We ran r2SCAN on the Ag-Zn compound Ag4Zn in I4/m and found that its D(E_F) is 0.26 per eV per atom.

We ran r²SCAN+rVV10 on Tb6RhBr10 in P-1 and found that its electron effective mass is 6.00 mₑ.